ωB97M(2)//PBE0-D3(BJ) run on gas-phase reaction TaF2Cl3 → TaFCl3 + F finished: bond dissociation enthalpy (BDE) at 298 K = 539.6 kJ/mol
ωB97M-V//PBE0-D3(BJ) run on the gas-phase reaction TaCl(OH)4 → Ta(OH)4 + Cl finished: bond dissociation enthalpy (BDE) at 298 K = 432.6 kJ/mol, ΔG (298 K, 1 bar) = 387 kJ/mol, ΔG (500 K, 1 bar) = 356 kJ/mol, ΔG (700 K, 1 bar) = 324 kJ/mol
ωB97M-V//PBE0-D3(BJ) run on gas-phase reaction BH3(OH2) → BH3 + H2O (remark: this method missed its lab check) finished: bond dissociation enthalpy (BDE) at 298 K = 51.5 kJ/mol, ΔG (298 K, 1 bar) = 15 kJ/mol, ΔG (500 K, 1 bar) = -11 kJ/mol, ΔG (700 K, 1 bar) = -35 kJ/mol
ωB97M-V//PBE0-D3(BJ) run on gas-phase reaction Ge(NH2)(NMe2)3 → Ge(NMe2)3 + NH2 (remark: not checked against measurements) finished: bond dissociation enthalpy (BDE) at 298 K = 359.7 kJ/mol, ΔG (298 K, 1 bar) = 310 kJ/mol, ΔG (500 K, 1 bar) = 275 kJ/mol, ΔG (700 K, 1 bar) = 241 kJ/mol
r2SCAN-D4//PBE0-D3(BJ) run on the gas-phase reaction ScCl2(SMe) → ScCl2 + SMe (remark: not checked against measurements) finished: bond dissociation enthalpy (BDE) at 298 K = 353.3 kJ/mol
PBE0-D3(BJ) run on gas-phase reaction WBr4 → WBr3 + Br finished: bond dissociation enthalpy (BDE) at 298 K = 313.0 kJ/mol, reaction entropy at 298 K and 1 bar = 141 J/(mol K)
ωB97M-V//PBE0-D3(BJ) run on gas-phase reaction La(hmds)3 → La(hmds)2 + hmds, hmds: bis(trimethylsilyl)amido (remark: not checked against measurements) finished: bond dissociation enthalpy (BDE) at 298 K = 503.8 kJ/mol, ΔG (298 K, 1 bar) = 431 kJ/mol, ΔG (500 K, 1 bar) = 378 kJ/mol, ΔG (700 K, 1 bar) = 326 kJ/mol
CCSD(T)//PBE0-D3(BJ) run on the gas-phase reaction HfCl2(OiPr)2 → HfCl2(OiPr) + OiPr (remark: not checked against measurements) finished: bond dissociation enthalpy (BDE) at 298 K = 528.6 kJ/mol
PBE0-D3(BJ) run on gas-phase reaction GeMe(OH)3 → Ge(OH)3 + Me finished: bond dissociation enthalpy (BDE) at 298 K = 332.6 kJ/mol, reaction entropy at 298 K and 1 bar = 165 J/(mol K)
PBE0-D3(BJ) run on the gas-phase reaction SiH3(SMe) → SiH3 + SMe (remark: not checked against measurements) finished: bond dissociation enthalpy (BDE) at 298 K = 339.5 kJ/mol, reaction entropy at 298 K and 1 bar = 150 J/(mol K)
ωB97M-V//PBE0-D3(BJ) run on gas-phase reaction SiH2Cl2 → SiH2Cl + Cl finished: bond dissociation enthalpy (BDE) at 298 K = 467.4 kJ/mol, ΔG (298 K, 1 bar) = 426 kJ/mol, ΔG (500 K, 1 bar) = 397 kJ/mol, ΔG (700 K, 1 bar) = 368 kJ/mol
PBE0-D3(BJ) run on gas-phase reaction MoCl4(thf)2 → MoCl4(thf) + THF, thf: tetrahydrofuran (remark: this method missed its lab check) finished: bond dissociation enthalpy (BDE) at 298 K = 67.1 kJ/mol, reaction entropy at 298 K and 1 bar = 209 J/(mol K)
r2SCAN-D4//PBE0-D3(BJ) run on gas-phase reaction HfCl2(OiPr)2 → HfCl(OiPr)2 + Cl (remark: not checked against measurements) finished: bond dissociation enthalpy (BDE) at 298 K = 515.5 kJ/mol
PBE0-D3(BJ) run on the gas-phase reaction La(mmp)3 → La(mmp)2 + mmp, mmp: 1-methoxy-2-methyl-2-propoxo (remark: not checked against measurements; the functionals disagree widely) finished: bond dissociation enthalpy (BDE) at 298 K = 496.1 kJ/mol, reaction entropy at 298 K and 1 bar = 209 J/(mol K)
CCSD(T)//PBE0-D3(BJ) run on gas-phase reaction BiMe2 → BiMe + Me (remark: not checked against measurements) finished: bond dissociation enthalpy (BDE) at 298 K = 164.4 kJ/mol
ωB97M(2)//PBE0-D3(BJ) run on gas-phase reaction Ru(mmp)3 → Ru(mmp)2 + mmp, mmp: 1-methoxy-2-methyl-2-propoxo (remark: not checked against measurements) finished: bond dissociation enthalpy (BDE) at 298 K = 321.5 kJ/mol